DFT results

monoclinic Mg₃CuAu₆ [P2₁/m] was studied in r²SCAN, where its resistivity times mean free path along worst axis equals 20.0 ×10⁻¹⁶ Ω m².
CoP [Pnma] was studied in r²SCAN, where its resistivity times mean free path along worst axis equals 16.9 ×10⁻¹⁶ Ω m² and its spin polarisation of current equals 23 %.
tetragonal YNiIrGe₂ [I4̄m2] was studied in r²SCAN, where its resistivity times mean free path along worst axis equals 26.7 ×10⁻¹⁶ Ω m².
Within r²SCAN, tetragonal CaScPt [P4/nmm] is found to have a resistivity times mean free path along worst axis of 22.7 ×10⁻¹⁶ Ω m².
monoclinic ScZr₅C₆ [C2/m] was studied in r²SCAN, where its resistivity times mean free path along worst axis equals 18.7 ×10⁻¹⁶ Ω m².
Within r²SCAN, monoclinic LaMg₃Ga₂ [C2/m] is found to have a resistivity times mean free path along worst axis of 30.3 ×10⁻¹⁶ Ω m².
hexagonal Hf₄CuInN₂ [P6̄m2] was studied in r²SCAN, where its resistivity times mean free path along worst axis equals 47.1 ×10⁻¹⁶ Ω m².
Within r²SCAN, rhombohedral Sr₆Os₂ON₆ [R3̄] is found to have a resistivity times mean free path along worst axis of 761 ×10⁻¹⁶ Ω m².
Within r²SCAN, CaAuZn5 [Pnma] is found to have a resistivity times mean free path along worst axis of 46.9 ×10⁻¹⁶ Ω m².
monoclinic Y₆SnAs₂Se₃ [C2/m] was studied in r2SCAN+rVV10, where its resistivity times mean free path along worst axis equals 26.1 ×10⁻¹⁶ Ω m².
Within r2SCAN+rVV10, monoclinic BiSn₃Te₆ [P2₁/m] is found to have a resistivity times mean free path along worst axis of 163 ×10⁻¹⁶ Ω m².
Within r²SCAN, hexagonal BaCu₂Al [P6₃/mmc] is found to have a resistivity times mean free path along worst axis of 48.7 ×10⁻¹⁶ Ω m².
orthorhombic La₃P [Pnma] was studied in r2SCAN+rVV10, where its resistivity times mean free path along worst axis equals 39.7 ×10⁻¹⁶ Ω m².
Within r²SCAN, Au6Sn2Si [P21/c] is found to have a resistivity times mean free path along worst axis of 20.0 ×10⁻¹⁶ Ω m².
tetragonal V₅Cr₄Mn [P4/mmm] was studied in r²SCAN, where its resistivity times mean free path along worst axis equals 13.8 ×10⁻¹⁶ Ω m² and its spin polarisation of current equals -34 %.
monoclinic Sc₆SnGe₂Te₃ [C2/m] was studied in r²SCAN, where its resistivity times mean free path along worst axis equals 70.7 ×10⁻¹⁶ Ω m².